Computed values

GGA-PBEsol run on rhombohedral Al7As2Sb5 (R3m), uniaxially strained by +2% along [11-20] finished: lowest zone-centre optic mode frequency (negative when imaginary) = 30.46 1/cm
r²SCAN run on tetragonal RbK2ReO4 (I-4), +0.8% isotropic strain within the (001) plane finished: lowest zone-centre optic mode frequency (negative when imaginary) = 83.51 1/cm
GGA-PBEsol run on HfCu (Pmma) finished: lowest zone-centre optic mode frequency (negative when imaginary) = 67.98 1/cm
r²SCAN run on orthorhombic Ca4Ir2Pt2C3N (Fmmm) finished: lowest zone-centre optic mode frequency (negative when imaginary) = 42.34 1/cm
SevenNet-l3i5 (machine-learned potential) run on Y3NbO7 (Cmcm) finished: lowest zone-centre optic mode frequency (negative when imaginary) = -104.9 1/cm
r²SCAN run on tetragonal ordered KBr0.2I0.8 (I4/mmm) finished: lowest zone-centre optic mode frequency (negative when imaginary) = 19.93 1/cm, mean high-frequency relative permittivity = 2.671, static refractive index n(0) averaged over directions = 1.634, signed birefringence (nε − nω) = -0.002
PET-OMat-S (machine-learned potential) run on orthorhombic Nb3Mn (Cmmm) finished: lowest zone-centre optic mode frequency (negative when imaginary) = 106.5 1/cm
r²SCAN run on hexagonal Hf2GeN (P6_3/mmc), biaxially strained by +2.4% in the (0001) plane, cell otherwise fixed finished: lowest zone-centre optic mode frequency (negative when imaginary) = 60.20 1/cm